Computed values

With r2SCAN, we obtain for rhombohedral vanadium lead oxide (VPbO2) in R-3m (-2% axial strain in the [11-20] direction) a highest spin moment of any atom of 1.587 μB.